Simulation summary

| formula | symmetry | case | functional | remark | result |
|---|---|---|---|---|---|
| amorphous 5:1:6 indium-gallium-zinc oxide | - | In atom (with a share of the trapped electrons; neighbours O at 2.08, 2.16 and 2.19 Å; H at 2.24 Å; nearest metal Zn at 2.56 Å; 1.97 Å from the defect) at an O vacancy with one H 3.7 Å away (charge -1; as H on metal; the missing O was bonded to 2 In and 2 Zn; the metals nearest to the vacant site are Zn at 1.8 Å, In at 2.0 Å, Zn at 2.3 Å, In at 2.7 Å and In at 3.4 Å) | r²SCAN ΔSCF | not checked against measurements; a learned potential made the glass; it may ionize in a larger cell; metals trap two of the electrons, and in HSE06 such forms are almost never as stable as charge +1; without the cell's charged background, about 0.2 eV higher per unit of positive charge | In 3d core-level binding energy shift relative to the In average in the defect-free film -0.71 eV |
| Mo(110)-(2×1)-O surface, 0.5 ML O in threefold hollows | - | gain peak (mostly the O-H stretch of OH bonded to three Mo) in the infrared difference spectrum (after less before, reacting groups only, field normal to the surface, 20 cm-1 line width) of the step H2O → OH* + H* (H2O dissociates at a bond to H), cell area 1.1 nm² | r²SCAN+rVV10 | not checked against measurements; the product may have lower forms | height-matched single-line IR intensity gained per simulation cell 42 km/mol |
| NH2/NH-terminated β-Si3N4(0001) (6.0 NH2 nm⁻², 6.0 NH nm⁻²) | - | band of the rock of CH3 bonded to C (mixed with the twist of CH2 bonded to C and Si; one mode per cell) at the reacting site after the step N-H* + Si(nPr)(OMe)3 → N-Si(nPr)(OMe)2* + MeOH, cell area 1.5 nm² | r²SCAN+rVV10 | not checked against measurements; the product may have lower forms | IR intensity per cell with the field normal to the surface 0.6 km/mol |
| Al3GaP4 | No. 215 | aluminum-site carbon, alloy with ordered site occupancies | r²SCAN with HSE06 band edges | a charge may not be stable; this method missed its lab check on levels | ZPL energy for hole capture by the 0 charge state 1.62 eV; E_rel (h⁺ capture at q = 0) 0.74 eV; average phonon energy for hole capture in charge state 0 23 meV; Huang–Rhys factor S (lower bound, hole capture, q = 0) 32.0; ΔEb (classical, nonradiative hole capture, q = 0) 0.26 eV; 300 K emission peak width (FWHM) for capture of a VBM hole by the 0 charge state 0.48 eV |
| post-reactive complex in the gas-phase reaction of InHF2 with H2 to give InH2F and HF | - | calculated as a singlet | PBE0-D3(BJ)//ωB97X-D3(BJ) | not checked against measurements | enthalpy minus the summed enthalpies of the isolated reactants, all at 298 K -27.0 kJ/mol |
| initially bare rutile GeO2(110), after replacing 8.4 O per nm² by S | - | 1.07 nm² cell | r²SCAN+rVV10 | a rebuilt layer, which a real surface needn't reach; sensitive to the slab's thickness | change in vacuum level on surface modification, aligned to the potential in the slab interior 0.08 eV |
| Os_1 on Rh(111) | - | - | RPBE | the same calculation in r2SCAN+rVV10 missed its lab check on metal adatoms; functionals disagree on its spin | adsorption energy relative to the free atom (negative = bound) -4.742 eV |
| MgO | No. 225 | vacancy–sodium defect pair (v_Mg–Na_Mg), charge -1, spin 1, about C2v symmetry, nucleus: Mg with 6 O at 2.02 to 2.16 Å, 2.02 Å from the atom with the most spin, mean of 2 alike | hybrid DFT (HSE06) | - | ²⁵Mg NQCC 3.00 MHz; asymmetry of the EFG tensor 0.60; Voronoi spin population of the atom -0.005 electrons; s-orbital spin population in the atom's PAW sphere -0.001 electrons; spin-up minus spin-down p occupation in the atom's PAW sphere -0.002 electrons; Nd↑ − Nd↓ in the atom's PAW sphere -0.001 electrons |
| Pb-doped GaAs (F-43m, 6.9×10²⁰ cm⁻³, 3.12% of Ga sites substituted) | - | non-SOC calculation, ordered array of neutral impurities, host at its undoped r2SCAN lattice constants | TASK on r²SCAN geometries | not checked against measurements; the conduction band edge is ill-defined | dopant-induced shift of the lowest split conduction-band-edge level in the minority spin channel -0.396 eV; spectral weight of the lowest component of the split conduction band minimum in the minority-spin channel 24 %; ΔE on doping, 2nd-lowest split CBM level (minority spin) 0.021 eV; spectral weight of the second-lowest CBM-derived level (minority spin) 74 % |
| O-site N in amorphous Ga-Zn mixed oxide ([Ga]:[Zn] = 1:2) | - | q = -1, nitride configuration, d(N–Ga) = 1.85 Å, d(N–Zn) = 1.87, 1.94, 1.95 Å | DFT (r2SCAN) | a learned potential made the glass | maximum harmonic wavenumber ν̃_max of the defect atoms, host held fixed 711 cm^-1; q_Bader of that N -1.57 e |
| V_O–2H complex near the interface of a-SiO2 on a-InGaZnO4 | - | distance from interface 2 into the amorphous InGaZnO4: 2.2 Å | HISS | one site in one model; the passivant doesn't stay bonded at the defect; includes a wider rearrangement of the stack; an unsure charge correction; not checked against measurements | −ΔE for the capture of 2 free H atoms, EF at the CBM of a-InGaZnO4 4.69 eV |
| amorphous In-Zn-O with In:Zn = 1:1 | - | O atom (bonded to 2 In and 2 Zn at 1.97 to 2.31 Å), defect-free, melt-quenched sample 5 | DFT (r2SCAN) | such values missed their lab check; a learned potential made the glass; the sign means little, as η is near 1 | ¹⁷O QCC (C_Q) 2.53 MHz; asymmetry ηQ of the quadrupole coupling tensor 0.93 |
| 1L-ZrS2 on polar 1L-CuInP2Se6 | - | √3×√3 supercell stacked on 1×1 with a 30° rotation, lattice mismatch taken up by the polar layer, whose dipole points away from the ZrS2 on its side without Cu | HSE06-D3(BJ) on r²SCAN+rVV10 geometries | not checked against measurements | electrostatic potential offset of the upper vacuum from the lower vacuum -0.415 V |
| GeO2/Ge(111) interface with a nearby oxygen vacancy | - | within a-GeO2, 3.6 Å beyond interface 1, first shell of 2 Ge | hybrid DFT (HSE06) | one site in one model | total spin magnetisation in charge state 0 0.00 μB; smallest Ge-Ge interatomic distance across the vacant site (charge state 0) 2.54 Å |
| unsupported ultrathin film of rutile-phase TiO2 (P42/mnm) consisting of 10 cation planes parallel to (001) | - | p(2×2), both faces with 2 O replaced by 2 Cl apiece, per 84 Å² cell | r²SCAN+rVV10 | not checked against measurements | separation of cation layers 1 and 2 (layer 1 outermost, mean of the two faces) 1.182 Å; separation of cation layers 2 and 3 (layer 1 outermost, mean of the two faces) 1.734 Å; separation of cation layers 3 and 4 (layer 1 outermost, mean of the two faces) 1.281 Å; separation of cation layers 4 and 5 (layer 1 outermost, mean of the two faces) 1.662 Å; separation of cation layers 5 and 6 (layer 1 outermost, mean of the two faces) 1.305 Å |
| O vacancy near the interface between amorphous Al2O3 and bixbyite In2O3(001), Al2O3 on top | - | within a-Al2O3, 4.1 Å beyond interface 2, first shell of 3 Al | TASK | one site in one model; shallow levels aren't counted; a nearby site is lower; a lower state of another sort isn't counted; a lower structure may be missing | thermodynamically stable charge state for all Fermi levels in the gap of bixbyite In2O3 2 e |
| α-cristobalite SiO2(101) with 4.9 single silanols per nm² | - | band of the bend of OH bonded to Si (mixed with the Si-O stretch of OH bonded to Si; the 2nd highest in wavenumber of 3 such; one mode per cell) at the reacting site before the step Zr-O-H* + HfCl4 → Zr-O-HfCl3* + HCl (earlier: ZrCl4 binds at O-H and loses Cl as HCl, then H2O replaces the grafted group's Cl with OH, releasing HCl (three times)), 1.6 nm² cell | r²SCAN+rVV10 | not checked against measurements | IR intensity per cell with the field normal to the surface 13 km/mol |
| monoclinic HfO2 | No. 14 | tantalum–strontium defect pair (Ta_Hf–Sr_Hf), lowest-energy configuration for each charge state | hybrid DFT (HSE06) | the supercell may bias an open shell's anisotropy; not checked against measurements | formation energy change ΔE_form of the defect in charge state 0 for a -1.5% hydrostatic change in cell volume 178 meV; formation energy change ΔE_form of the defect in charge state 0 for a +1.5% hydrostatic change in cell volume -213 meV; ΔE_form (-2% biaxial strain, (001) plane, q = 0) 308 meV; ΔE_form (+2% biaxial strain, (001) plane, q = 0) -339 meV; ΔEf (q = 0) at -1% strain under uniaxial stress along [100] 24 meV; ΔEf (q = 0) at +1% strain under uniaxial stress along [100] -35 meV |
| single-layer GaInS2Se with the α-In2Se3 structure, layer sequence S–Ga–Se–In–S from the bottom | - | polar form with its fourfold metal at the bottom, uniform polarization reversal at fixed lattice, starting from fourfold metal below and sixfold above, s = path length over all atoms | r²SCAN+rVV10 | not checked against measurements | out-of-plane offset of the central anion from the metals' mean height, positive upward, at s = 4.38 Å -0.45 Å |
| amorphous 1:4:1 indium-gallium-zinc oxide | - | O atom (bonded to 2 Ga and 1 Zn; 3.69 Å from the defect) at an O vacancy holding one H (charge -1; as H on metal; the missing O was bonded to 3 Ga; nearest metals Ga at 1.7 Å, Ga at 1.7 Å, Ga at 1.7 Å, Ga at 3.5 Å and Ga at 3.7 Å) | DFT (r2SCAN) | not checked against measurements; a learned potential made the glass; metals trap two of the electrons, and in HSE06 such forms are almost never as stable as charge +1; without the cell's charged background, about 0.2 eV higher per unit of positive charge; with the core hole its sign may differ | O 1s XPS binding energy shift (initial-state approximation) referenced to the mean of all O sites in the defect-free film -0.11 eV; initial-state O 1s core-level binding energy shift relative to the same atom in the defect-free structure -0.08 eV |
| 2H-WS2 | P63/mmc | Cl on S's site, net spin 0 μB at charge +1 and 1 μB at charge 0 | DD-r²SCAN | such barriers missed their lab check, and real ones can be far lower | ΔEb for hole capture, q = 0 (classical, from potential energy curves along the configuration coordinate) 0.44 eV |
| atomic H adsorbed on Al-terminated Al3Ti(110) precovered with 21.4 H per nm² | - | 1.4 nm² cell | rev-vdW-DF2 | the surface itself rearranges | nearest surface Al distance from adsorbate H 1.60 Å |
| Si2N2O | Cmc21 | vanadium (V, which isn't a vacancy) on Si's site, net spin 0 μB at charge +1 and 1 μB at charge 0 | hybrid DFT (HSE06) | - | charge-state transition level (+/0) referenced to the VBM 1.61 eV; charge-state transition level (+/0) under the CBM 4.98 eV |
| aqueous cleavage of the Si-O bond of Si(OH)3-OPO(OH)2 (a cluster model of phosphosilicate glass) by HF with HCl | - | 3 additional explicit water molecules, 1 M preassociated etchant, associative pathway | ωB97M-V/C-PCM//B3LYP-D4 | this method missed its lab check | Gibbs energy of activation at 25 °C taken as the largest increase from the reactants or any preceding minimum 50.1 kJ/mol; log10 of the pseudo-first-order Eyring rate constant per bond in s⁻¹ at 25 °C and 1 mol/L preassociated etchant 4.0 |
| Ti-O bond scission in Ti(OH)3-OSi(OH)3 (Ti silicate cluster model) by aqueous HF in the presence of H3O⁺ | - | route starting with metal binding of the new group, in 1 M pre-associated etchant with 3 extra explicit solvent waters | r²SCAN-D4/SMD//B3LYP-D4 | this method missed its lab check; the metal has fewer neighbors than in many solids, so may react far more easily than its film; the metal may hold too few waters; ωB97M-V's barriers on metals are below measured ones; forms with a further bridge, which can be much lower, were left out | Gibbs energy of activation at 25 °C taken as the largest increase from the reactants or any preceding minimum 44.4 kJ/mol; log10 of the pseudo-first-order Eyring rate constant per bond in s⁻¹ at 25 °C and 1 mol/L preassociated etchant 5.0 |
| silicon dangling bond with two Si neighbors and one O neighbor, near the interface between Si(001) and SiO2 | - | 1.2 Å into the Si from interface 1, total charge 0, reaction: Si-H + HCl → Si-Cl + H2 | RPBE + transition-state theory with a kT/h prefactor | one path at one site in one model; the reactants have a lower arrangement; not checked against measurements | log10 kf (kf in s⁻¹, ZPE-corrected) at 125 °C 4.9; log10 kf (kf in s⁻¹, ZPE-corrected) at 400 °C 8.4 |
| amorphous In-Zn-O with In:Zn = 1:2 | - | O atom (neighbours Zn at 1.88 Å (which has 3 O), Zn at 1.99 Å (4 O), Zn at 2.14 Å (4 O), In at 2.20 Å (6 O); 3.05 Å from the defect) at an O vacancy (charge +2; the missing O was bonded to 4 Zn; nearest metals Zn at 2.0 Å, Zn at 2.1 Å, Zn at 2.3 Å, Zn at 2.5 Å and Zn at 3.5 Å) | LAK ΔSCF on r²SCAN geometries | not checked against measurements; a learned potential made the glass; includes a lasting rearrangement of the glass; without the cell's charged background, about 0.2 eV higher per unit of positive charge | O 1s core-level binding energy shift relative to the O average in the defect-free film 0.35 eV |
| cubic Y2O3 | Ia-3 | Al on Y's site, charge +2, C2 symmetry, local vibrational mode: the highest of 2, mainly a stretch of O-Al | DFT (r2SCAN) | its lab check passed, but had no case like this; may lie within the host's longitudinal optical band | harmonic wavenumber shift Δν for ¹⁸O-for-¹⁶O substitution at one oxygen atom 1.82 Å from the defect's aluminum -18.2 cm^-1 |
| S-doped GaSb (F-43m, 5.5×10²⁰ cm⁻³, 3.12% of Sb sites substituted) | - | periodic dopants (q = 0), undoped r2SCAN+rVV10 cell | DFT (r2SCAN) | the same calculation in HSE06 missed its lab check | spin–orbit coupling (SOC) correction to the optical mass for rigid-band filling of the pure host to the same electron density 1 % |
| vacuum-separated ZrO2 (001) slab containing 6 cation planes and constructed from the non-centrosymmetric orthorhombic structure (space group Pca2_1) | - | c-axis polarization, (1×2) surface cell, passivated with 2 OH⁻ at the positive polar face and 2 H⁺ at the negative polar face, 1 Nb on Zr sites plus 1 N on O sites in a 53 Å² cell, dopants mid-film | r²SCAN+rVV10 | not checked against measurements; sensitive to the arrangement of H; the k-mesh can miss a band edge | ionization potential of the positively poled surface 6.44 eV; ionisation potential at the negatively polarised face 5.54 eV; electron affinity of the positive polar surface 2.96 eV; EA (negative polar face) 2.06 eV; calculated energy band gap (counting any surface states) 3.48 eV |
| Si–N bond-breaking reaction between OH⁻ and a cluster mimicking silicon nitride (Si(NH2)2(OH)-NHSiH3) under aqueous conditions | - | 2 additional explicit water molecules, 1 M etchant, associative mechanism | ωB97M-V/SMD//B3LYP-D4 | this method missed its lab check; ωB97M-V's Si-N barriers are far below those from measured etch rates | Gibbs energy of activation at 25 °C taken as the largest increase from the reactants or any preceding minimum 60.9 kJ/mol; log10 of the reaction rate per bond in 1/s from the Eyring equation at 25 °C with 1 M etchant 2.1; log_10 of the second-order transition-state theory rate constant per bond in M⁻¹ s⁻¹ (25 °C, dilute limit) 2.9 |
| amorphous In-Ga oxide (In:Ga = 1:1) | - | O atom (bonded to 4 In; 2.56 Å from the defect) at an O vacancy with one H 3.2 Å away (charge -1; as H on metal; the missing O was bonded to 1 In and 2 Ga; the metals nearest to the vacant site are In at 1.7 Å, Ga at 1.7 Å, Ga at 2.2 Å, Ga at 2.6 Å and Ga at 3.5 Å) | DFT (r2SCAN) | not checked against measurements; a learned potential made the glass; metals trap two of the electrons, and in HSE06 such forms are almost never as stable as charge +1; includes a lasting rearrangement of the glass; without the cell's charged background, about 0.2 eV higher per unit of positive charge; with the core hole its sign may differ | O 1s XPS binding energy shift (initial-state approximation) referenced to the mean of all O sites in the defect-free film -0.35 eV; initial-state O 1s core-level binding energy shift relative to the same atom in the defect-free structure -0.13 eV |